[DFT (LDA)] AuAg14Zn (space group Amm2), neutral H interstitial, 32-atom cell: density of states within about 0.4 eV of the Fermi level = 0.251 states/eV per atom
[SOGGA] BeZn₂STe₂ (space group P6₃mc, hexagonal): bulk modulus = 62 GPa